Simulation summary

| Compound | Case | Theory | Remark | Result |
|---|---|---|---|---|
| gaseous InMe2(dmae) | name: (2-dimethylaminoethoxo)dimethylindium | G0W0@ωB97X-D3(BJ)//ωB97X-D3(BJ) | - | binding energy of occupied level 1 (counted from the highest, with levels of like energy grouped) 8.5 eV |
| gaseous SnFCl | name: chlorofluorotin | G0W0@ωB97X-D3(BJ)//ωB97X-D3(BJ) | - | binding energy of occupied level 1 (counted from the highest, with levels of like energy grouped) 10.7 eV |
| gaseous SnMe3(dmp) | name: (3-dimethylaminopropyl)trimethyltin | G0W0@ωB97X-D3(BJ)//ωB97X-D3(BJ) | - | binding energy of occupied level 1 (counted from the highest, with levels of like energy grouped) 8.6 eV |
| gaseous IrMe(CO) | name: carbonyl(methyl)iridium | G0W0@ωB97X-D3(BJ)//ωB97X-D3(BJ) | not checked against measurements | binding energy of occupied level 1 (counted from the highest, with levels of like energy grouped) 7.8 eV; binding energy of occupied level 2 (counted from the highest, with levels of like energy grouped) 8.1 eV; binding energy of occupied level 3 (counted from the highest, with levels of like energy grouped) 9.3 eV; binding energy of occupied level 4 (counted from the highest, with levels of like energy grouped) 9.6 eV; binding energy of occupied level 5 (counted from the highest, with levels of like energy grouped) 11.7 eV; binding energy of occupied level 6 (counted from the highest, with levels of like energy grouped) 14.3 eV |